Simulation summary

With PBEsol, we obtain for the point defect H_P in zinc-blende InP in #216 (charge-neutral defect, H relaxed from the lattice site to an interstitial-like position next to a vacancy) an on-site force constant of H (softest direction) of 1.1 eV/Å², an on-site force constant of H (intermediate direction) of 1.4 eV/Å² and an on-site force constant of H (stiffest direction) of 3.9 eV/Å².